DFT results

formula	symmetry	system	functional	remark	result
polar orthorhombic (Pca21) HfO2 with La on 6.25% of the cation sites and compensating vacancies on 1.56% of the O sites, with the dopants filling adjacent cation planes in turn, normal to the polar phase's c axis	-	stress-free, Hf30La2O63 cell, uniform polarization reversal through the tetragonal structure	r²SCAN+rVV10	not checked against measurements; the tetragonal structure is distorted	activation barrier for ferroelectric switching 74.9 meV per formula unit; energy difference between the reversed and initial states at fixed dopant positions 45.1 meV per formula unit; spontaneous polarization Ps (half the switched charge along c) 50.7 μC/cm²
Mn on the Al site at the Σ3 (111)[1-10] symmetric tilt grain boundary of CsCl-type RuAl	-	number of solute atoms per unit GB area = 6.49 nm⁻²	r²SCAN + Landauer transport	this method missed its lab check on pure metals' clean boundaries; the solute hardly binds there; the solute's site lies off the boundary plane; what a magnetic solute adds depends strongly on the functional; may not be converged	RA_↑ 4.88 fΩ m²; spin-down specific resistance 2.94 fΩ m²
amorphous 10:1:1 indium-gallium-zinc oxide	-	In atom (with a share of the trapped electrons; neighbours O at 2.09, 2.10 and 2.17 Å; nearest metal In at 3.01 Å; 1.44 Å from the defect) at an O vacancy (charge 0; the missing O was bonded to 3 In; nearest metals In at 1.4 Å, In at 2.1 Å, In at 2.2 Å, In at 3.2 Å and In at 3.6 Å)	HSE06 ΔSCF on r²SCAN geometries	not checked against measurements; a learned potential made the glass	indium 3d core-level binding energy minus its mean value in the film without defects -0.28 eV
amorphous Ga-Zn mixed oxide with a molar Ga-to-Zn ratio of 5:1	-	O atom (bonded to 3 Ga at 1.84 to 1.93 Å) (the lower in coupling of 2 such), no defects, quench #2	HSE06 on r²SCAN geometries	such values missed their lab check; a learned potential made the glass	¹⁷O C_Q 5.28 MHz
the Σ17 (530)[001] symmetric tilt grain boundary in diamond-cubic Si	-	-	r2SCAN	not checked against measurements	grain-boundary energy, γGB 0.644 J/m2; V_exc/A 0.01 Å
ordered Hf0.5Zr0.5O2	Pc	lanthanum substituting for hafnium, polar orthorhombic phase, Hf and Zr in alternate (001) planes, charge 0, spin 1/2, about C1 symmetry, nucleus: O with 2 Hf at 2.13 to 2.20 Å, 1 Zr at 2.27 Å and 1 O at 2.28 Å, with the most spin	r²SCAN on HSE06 geometries	a lower, rearranged state exists; the defect's images may have set the spin's place	¹⁷O CQ -7.59 MHz; Voronoi atomic spin population ρ 0.514 electrons
a-InGaZnO4 cooled at a rate of 270 × 10¹² K/s	-	O atom (bonded to 2 In and 1 Ga; 3.17 Å from the defect) at an O vacancy holding one H (charge +1; as H on metal; the missing O was bonded to 2 In and 1 Ga; nearest metals Ga at 1.9 Å, In at 2.3 Å, In at 2.6 Å, Zn at 2.8 Å and In at 3.1 Å)	LAK on r²SCAN geometries	such values missed their lab check; a learned potential made the glass	¹⁷O C_Q 4.12 MHz
Mo2 N1	I41/amd	freestanding (100) thin film (t = 0.43 nm), 2 atomic layers thick, [010] transport direction, T = 300 K	RPBE on rescaled r²SCAN geometries	not checked against measurements	ballistic conductance per unit width G/W 6.82 G₀/nm; ballistic conductance normalised to cross-sectional area 1.23 ×10¹⁵ S/m²; (G_bal/A)/(G_bal/A)_bulk 1.34; conductivity normalised by its bulk value at the same constant τ 1.23
amorphous In-Ga-Zn oxide (In:Ga:Zn = 1:3:6)	-	Zn atom (bonded to 4 O; to 6 O without the defect; 3.92 Å from the defect) at an O vacancy (charge 0; the missing O was bonded to 1 Ga and 3 Zn; nearest metals Zn at 1.5 Å, Zn at 1.6 Å, Zn at 1.9 Å, Ga at 2.6 Å and Zn at 3.1 Å)	r2SCAN	such values missed their lab check; a learned potential made the glass; includes a lasting rearrangement of the glass	⁶⁷Zn quadrupole coupling C_Q (eQV_zz/h) 23.0 MHz; EFG asymmetry parameter η 0.34
alpha-AlF3	R-3c	Cl on F's site	HSE06	-	ZPL (e⁻ capture at q = +1) 8.24 eV; E_rel (e⁻ capture at q = +1) 1.75 eV; mean energy of the phonons coupled to electron capture by a center of charge +1 62 meV; lower bound to the Huang-Rhys S factor for electron capture at a centre in charge state +1 28.1; classical barrier for nonradiative electron capture in the +1 charge state 6.03 eV; emission peak energy for radiative electron capture in charge state +1 6.49 eV
MeSH adsorbed on bare Mo(110)	-	coverage 0.89 per nm², intact	r²SCAN+rVV10	at best metastable, as a reacted form is lower in r2SCAN+rVV10	E_def(surface) 0.11 eV; molecular deformation energy on adsorption 0.02 eV; E_int between the deformed adsorbate and surface -1.93 eV; nonlocal dispersion component of E_ads -0.32 eV; change in vibrational zero-point energy (ZPE) due to adsorption 0.05 eV; highest harmonic vibrational frequency of the adsorbate 3146 cm⁻¹
8-formula-unit CaTiO3 perovskite supercell with 7 Sn substituted for Ti	-	single stress-free SQS, space group P-1, pseudocubic axes a ≤ b ≤ c, single-domain response at 0 K and constant strain	r²SCAN+rVV10 with PBEsol's Born charges and ε∞	this method missed its lab check; r2SCAN+rVV10 overestimates undoped CaTiO3's permittivity	average static dielectric constant 19.9; a-axis static dielectric constant 24.1; total (electronic + ionic) dielectric constant along b 17.7; total (ionic + electronic) dielectric constant in the c direction 17.9